At the DFT (r2SCAN) level, AsB2P in R3m shows a cell volume per atom of 13 A^3/atom.
At the r2SCAN+U, averaged at 300 K level, Br4Li2Mn in I-4 shows an average effective mass of holes of 2.29 m_0.
According to hybrid DFT (HSE06), Br6Cs2KSb in Fm-3m has a calculated min. direct gap of 3.59 eV.
At the DFT (r2SCAN) level, Ag2O4RbV in I-42m shows a magnetic moment of 0.0 μB/atom.
According to DFT (r2SCAN), RuSi2 in Cmce has a magnetic moment of 0.0 μB/atom.
According to a calculation of effective masses (r2SCAN on HSE06's structure, without spin-orbit coupling), monoclinic GaAlO3 in C2/m has a smallest principal effective mass of holes of 2.20 m_0, a hole effective mass in the heaviest direction of 6.73 m_0, a splitting between the top two valence bands at the VBM of 0.68 eV, a minimum energy separation to the next conduction band for states near the CBM of 2.22 eV and a minimum VB1–VB2 splitting over states near the VBM of 0.32 eV.
According to hybrid DFT (HSE06), HgKS3Sc in P21/m has a calculated bandgap energy of 2.8 eV.
At the DFT (r2SCAN) level, antiperovskite Ca3GeN shows an rms electron velocity at the Fermi level of 3.50 10⁵ m/s.
According to DFT (r2SCAN), InLi2Pt in F-43m has an intrinsic resistivity at 300 K of 9 μΩ·cm.
At the DFT (r2SCAN) level, BaCaO6Ti2 in R3 shows a cell volume per atom of 12 A^3/atom.
At the DFT (r2SCAN) level, AlNaS4Sn in I-4 (spin-paired calculation) shows a ρ_calc of 2.74 g/cm³.
At the DFT (r2SCAN) level, ordered Mg0.2Zn0.8Ag in P21 shows a magnetic moment of 0.0 μB/atom.
According to r2SCAN+rVV10, RaBe2Cl6 in P1 has a ρ_calc of 3.66 g/cm³, an energy relative to competing phases of 10 meV per atom and a cohesive energy of the solid of 4.05 eV/atom.
According to DFT (r2SCAN), B2C2Yb in Pbcn has a formation enthalpy of -0.4 eV/atom.
According to r2SCAN+rVV10, for the best-conducting or the mean polarisation, BaFGeZn in P4/nmm has an energy of the lowest-lying plasmon mode for the most conducting or the mean polarization of 1.43 eV.
According to hybrid DFT (HSE06), Cl6Dy4MgO4 in R-3m (remark: 4f levels left out) has a calculated min. direct gap of 6.33 eV.
According to at 0 K, the Pockels tensor, trigonal F3La has a maximum r_ij^S of 0.00 pm/V, a maximum clamped n³r/ε (ε along the applied field) of 0.00 pm/V and a maximum clamped electro-optic figure of merit n³r of 0.0 pm/V.
At the DFT (r2SCAN) level, Al3Ca4Ga3O12Te in P-43n shows a cell volume per atom of 17 A^3/atom.
According to DFT (r2SCAN), BaCu7P16Tl3 in P-43n has a ρ_calc of 5.73 g/cm³, an energy relative to competing phases of 13 meV per atom and a cohesive energy of the solid of 3.56 eV/atom.
According to r2SCAN+rVV10, Ca3S4Sb2Te2 in R-3m has a formation enthalpy of -1.4 eV/atom.
According to r2SCAN+rVV10, BrCsFI in P4mm has a formation enthalpy of -1.5 eV/atom.
According to DFT (r2SCAN), Nb2TcH in I4/mcm has a magnetic moment of 0.0 μB/atom.
According to hybrid DFT (HSE06), Nd2Ti2O5S2 in I4/mmm has a clamped-ion dielectric permittivity ε(∞) of 5.64, a lowest optical phonon frequency at Γ of 63 cm^-1, a maximum zone-center phonon frequency with LO-TO splitting of 1055 cm^-1, a largest principal value of Z*(Ti) of 7.18 e and a maximum refractive index n over all polarization directions of 2.38.
According to DFT (r2SCAN), Pb6O(BO3)3F in Pbcm has a ρ_calc of 7.32 g/cm³, an energy relative to competing phases of 2 meV per atom and a cohesive energy of the solid of 5.13 eV/atom.
At the DFT (r2SCAN) level, Ba2O3Pb in Cm shows a ρ_calc of 7.13 g/cm³ and a cohesive energy of the solid of 4.83 eV/atom.
According to DFT (r2SCAN), InLi3 in Fm-3m has an α²F-weighted log-average phonon energy from r2SCAN of 12.0 meV, an intrinsic London penetration depth calculated with r²SCAN of 36 nm, a clean-limit coherence length (r2SCAN) of 630 nm, a relative spread of the superconducting gap Δ_k across the Fermi surface in r2SCAN of 25 %, an electron–phonon coupling constant times mean square phonon energy in r2SCAN of 258 meV² and a μ₀H_c(0 K) of 11 mT.
At the DD-r2SCANH with spin-orbit coupling level, Cl3Lu in P63/m shows a calculated bandgap energy of 6.5 eV.
At the Boltzmann equation in PET-OMat, on a structure that the potential relaxed and DFT didn't level, AgLaTe2 in P21/c (temperature: 300) shows an orientationally averaged κ_ph at room temperature from the BTE with MLIP force constants of 0.68 W m-1 K-1, a highest principal lattice thermal conductivity at room temperature from the Peierls–Boltzmann equation with a machine-learned force field of 0.77 W m-1 K-1, a lowest principal lattice thermal conductivity (LTC) at room temperature from a phonon BTE calculation with a machine learning potential (MLP) of 0.57 W m-1 K-1, a lattice thermal conductivity anisotropy ratio κ_max/κ_min at room temperature (BTE, machine-learned potential) of 1.35, an isotopically pure mean κ_L at room temperature (MLIP, BTE) of 0.68 W m-1 K-1 and an average phonon broadening relative to mode frequency at room temperature from the BTE with a machine-learning force field of 5.5 %.
According to r2SCAN, for the best-conducting or the mean polarisation, CsBrF in P4/mmm has a threshold energy for interband transitions to give ε″ = 1 (most conductive or averaged polarisation) of 8.10 eV and an energy of the lowest-lying plasmon mode for the most conducting or the mean polarization of 3.67 eV.
At the GW (G₀W₀@r2SCAN) level, In3LiP2S2 in P-4m2 (start: r²SCAN) shows a calculated bandgap energy of 2.1 eV.
According to r2SCAN+rVV10, Cs2MoBr6 in I4/mmm has a maximum local magnetic moment of 1.47 Bohr magnetons, a saturation magnetic polarisation J_s of 0.00 T and an E(lowest non-FM order) − E(FM) of -6 meV per magnetic atom.
At the DFT (r2SCAN) level, CSnTi3 in Pm-3m shows a ρ_calc of 6.02 g/cm³, an energy relative to competing phases of 63 meV per atom, a cohesive energy of the solid of 5.63 eV/atom and an electronic DOS g(E_F) of 0.71 per eV per atom.